First-principles data

A neutral P atom on As's site in clean (110) surface of InAs (1.57 nm² supercell) was studied in r2SCAN+rVV10, where its average P–host bond length in the topmost atomic layer equals 2.54 Å, its average bond distance ⟨r⟩ to the surrounding host atoms for P in the second atomic plane equals 2.57 Å, its average P–host bond length for P in the third atomic layer equals 2.58 Å, its average bond length between P and its host neighbors in the fourth atomic layer equals 2.56 Å and its average bond length between a P atom in the sixth atomic layer and its host neighbors equals 2.56 Å.